DFT results

GGA-PBEsol predicts that InAuCuZr2 in Cmmm has a formation energy of -0.43 eV/atom. PET-MAD-S 1.6 (machine-learned potential) gives Ga2In2Se3Te in P3m1 (remark: doubtful: it includes the strain energy of another functional's geometry) a formation energy of -0.60 eV/atom. DFT-LDA predicts that Ag2NaPS4 in P-421m has a formation energy of -0.45 eV/atom. GGA-PBEsol predicts that PbGe4 in I-4m2 has a formation energy of 0.16 eV/atom. GGA-PBE gives Ti4HfN5 in C2/m (remark: doubtful: it includes the strain energy of another functional's geometry) a formation energy of -1.76 eV/atom. GGA-PBE predicts that KLaHf2Se6 in P4/mmm (remark: doubtful: it includes the strain energy of another functional's geometry) has a formation energy of -1.33 eV/atom. PET-MAD-S 1.6 (machine-learned potential) predicts that GaInAsBi in R3m has a formation energy of -0.21 eV/atom. TPSS predicts that HfZr2C2N in P3m1 (remark: doubtful: it includes the strain energy of another functional's geometry) has a formation energy of -1.37 eV/atom. GGA-PBEsol gives Pd8GeSi7 in Pm (remark: doubtful: it includes the strain energy of another functional's geometry) a formation energy of -0.60 eV/atom. PET-OMat-S (machine-learned potential) gives SnNiCuAg in R3m a formation energy of 0.04 eV/atom. r²SCAN gives Cd3B2Pb3C2 in P-6m2 (remark: doubtful: it includes the strain energy of another functional's geometry) a formation energy of 1.14 eV/atom. PET-MAD-S 1.6 (machine-learned potential) gives AlIn2SbAs2 in Imm2 a formation energy of -0.35 eV/atom. GGA-PBEsol predicts that Cu4AgNi in R-3m has a formation energy of 0.52 eV/atom. GGA-PBE gives Pb3S2Se in Cmcm a formation energy of -0.55 eV/atom. GGA-PBE predicts that NbBiPb2O6 in P4/mmm (remark: doubtful: it includes the strain energy of another functional's geometry) has a formation energy of -1.42 eV/atom. rSCAN predicts that Ag5In4Sn in Cm (remark: doubtful: it includes the strain energy of another functional's geometry) has a formation energy of 0.03 eV/atom. GGA-PBE gives Ta3Nb4N7 in C2/m a formation energy of -1.14 eV/atom. Experiment gives ZrN (Fm-3m) a formation enthalpy of -365.3 kJ/mol (fcc metal lattice, 298 K). DFT-LDA predicts that rock-salt ZrN in Fm-3m has a formation energy of -2.19 eV/atom. GGA-PBE predicts that W4Ta2CN5 in P3m1 has a formation energy of -0.38 eV/atom. r²SCAN predicts that B5P3N2 in R3m has a formation energy of -0.32 eV/atom. In the lab, FeP (Pnma) shows a formation enthalpy of -30 kcal/mol (298 K). GGA-PBEsol gives MnP-type FeP in Pnma a formation energy of -0.76 eV/atom. GGA-PBE predicts that TaCoB in Pmmn has a formation energy of -0.62 eV/atom. SevenNet-0 (machine-learned potential) gives ScB2N3 in R32 (remark: doubtful: it includes the strain energy of another functional's geometry) a formation energy of -1.03 eV/atom. PBE+U gives Ag9Ni4Gd11 in Cmmm a formation energy of -0.30 eV/atom.